1. angelellite (Fe4O3(AsO4)2) [P-1]: r²SCAN+U isochoric specific heat at 298 K 0.566 J/(g K)
2. chalcopyrite MgSiAs2: r2SCAN meta-GGA isochoric specific heat at 298 K 0.437 J/(g K)
3. stenonite (Sr2Al(CO3)F5): r2SCAN meta-GGA isochoric specific heat at 298 K 0.620 J/(g K)
4. YGeF7 [P2_1, no. 4]: r2SCAN meta-GGA isochoric specific heat at 298 K 0.618 J/(g K)
5. glaucochroite (CaMnSiO4): r²SCAN+U isochoric specific heat at 298 K 0.674 J/(g K)
6. wurtzite AlAs [P6_3mc, no. 186]: r2SCAN meta-GGA isochoric specific heat at 298 K 0.431 J/(g K)
7. TiFeIrAl [F-43m]: r2SCAN meta-GGA isochoric specific heat at 298 K 0.271 J/(g K)
8. Cs2KAs [P6_3/mmc, no. 194]: r²SCAN+rVV10 isochoric specific heat at 298 K 0.260 J/(g K)
9. Ba3Mn2V4O14F2 [C2/m, no. 12]: r²SCAN+U isochoric specific heat at 298 K 0.487 J/(g K)
10. ScInTe3 [Cmc2_1, no. 36]: r²SCAN+rVV10 isochoric specific heat at 298 K 0.222 J/(g K)
11. MnMo2O8 [P-1, no. 2]: r²SCAN+U+rVV10 isochoric specific heat at 298 K 0.516 J/(g K)
12. NiFe2(PO4)2 [P2_1/c, no. 14]: r²SCAN+U isochoric specific heat at 298 K 0.609 J/(g K)
13. 3C-SiC: r2SCAN meta-GGA isochoric specific heat at 298 K 0.660 J/(g K)
14. MgGeO3 [P2_1/m, no. 11]: r²SCAN+rVV10 isochoric specific heat at 298 K 0.607 J/(g K)
15. V(CO3)2 [P2_1/c, no. 14]: r²SCAN+U isochoric specific heat at 298 K 0.762 J/(g K)
16. FePdPt2O6 [Cmmm, no. 65]: r²SCAN+U isochoric specific heat at 298 K 0.280 J/(g K)
17. CsBaVS4 [Pnma]: r²SCAN+rVV10 isochoric specific heat at 298 K 0.352 J/(g K)
18. As2Se3 [C2/m, no. 12]: r²SCAN+rVV10 isochoric specific heat at 298 K 0.309 J/(g K)
19. α-NaCuPO4: r2SCAN meta-GGA isochoric specific heat at 298 K 0.676 J/(g K)
20. ScIn(BO3)2 [R-3, no. 148]: r2SCAN meta-GGA isochoric specific heat at 298 K 0.565 J/(g K)
21. Mg4MnTe4S [I-4, no. 82]: r²SCAN+rVV10 isochoric specific heat at 298 K 0.335 J/(g K)
22. RbAgThSe3 [Cmcm, no. 63]: r²SCAN+rVV10 isochoric specific heat at 298 K 0.220 J/(g K)
23. Eu2SiO3Cl2 [I4/m, no. 87]: r2SCAN meta-GGA isochoric specific heat at 298 K 0.355 J/(g K)
24. MgCN2 [I-42d]: r2SCAN meta-GGA isochoric specific heat at 298 K 0.986 J/(g K)